Computed values

Q: What does ωB97M-V/C-PCM//B3LYP-D4 give for the aqueous cleavage of the Si-O bond of Si(CH3)3-OSiH3 (a cluster model of a low-k organosilicate) by water (helped by acetic acid) (3 further explicit waters, etchant at 1 mol/L, direct path with no adduct) (remark: this method missed its lab check)?
A: The Gibbs energy of the reactant complex relative to the separated reactants (25 °C) is 31.7 kJ/mol, the Gibbs energy of the transition state relative to the separated reactants (Si-O forms, Si-O breaks and H transfer, 25 °C) is 113.1 kJ/mol and the Gibbs energy of the product complex relative to the separated reactants (25 °C) is 42.8 kJ/mol.